| compound | system | functional | remark | A_iso(¹³⁹La) [MHz] | lanthanum-139 axial hyperfine parameter b (with A∥ = a + 2b) [MHz] |
|---|---|---|---|---|---|
| hexagonal La₂O₃ | titanium replacing lanthanum (Ti_La), charge +2, spin 1/2, about Cs symmetry, nucleus: La with 7 O at 2.34 to 2.80 Å, 2.8 Å from the atom with the most spin, mean of 2 alike | PBEsol on HSE06 geometries | the isotropic part lacks core polarization | -8.18 | -0.58 |
| monoclinic HfO₂ | lanthanum–lithium defect pair (La_Hf–Liᵢ), charge +1, spin 1/2, about C1 symmetry, nucleus: La with 7 O at 2.23 to 2.47 Å, part of the defect, 4.44 Å from the atom with the most spin | PBEsol on HSE06 geometries | the isotropic part lacks core polarization | 53.4 | 26.7 |